Nb3MnSi2Sn2 (P-6m2) by r²SCAN -> net moment 0.28 μB per atom
Mn2Fe3Ni2 (I4mm), -3% equibiaxial strain in (110) by GGA-PBEsol (remark: doubtful: the cells may be in different spin or electronic states, so their differences needn't come from the stated change) -> net moment 0.40 μB per atom
Co4PdFe (Pmm2) by HSE -> net moment 1.86 μB per atom
RhCo3Ag3Au (P-4m2) by WC -> net moment 0.77 μB per atom
TaMn2Ga (P4/mmm) by v2-sregTM -> net moment 0.65 μB per atom
V2MoSe4Te2 (P-6m2) by TASK -> net moment 0.23 μB per atom
CoNi2Al (P4/mmm) by MS-B86bl -> net moment 0.52 μB per atom
MgFeSn (P4/nmm), ++−− spin pattern by WC -> net moment 0.00 μB per atom
Ba2FePbO6 (Fm-3m), P = 3 GPa by HSE (remark: not the ground state) -> net moment 0.40 μB per atom
Mn3Al2B2 (Cmmm), spins alternating (001) planes by HISS -> net moment 0.00 μB per atom
Mn2CuGaN (P4/mmm) by r²SCAN (remark: not the ground state) -> net moment 1.35 μB per atom
NdAlSi2 (P-3m1), +1.6% equibiaxial strain in (0001) by DFT-LDA -> net moment 0.86 μB per atom
Cs2MoI3Br3 (P-3m1), +1% biaxial strain in the (0001) plane by HSEsol -> net moment 0.22 μB per atom
TiIn2AlO6 (R3), -2% equibiaxial strain in (0001) by r²SCAN -> net moment 0.09 μB per atom
Co2NiCu (P4mm) by WC -> net moment 0.92 μB per atom
MnMgGe (I4mm) by SCAN+rVV10 -> net moment 0.96 μB per atom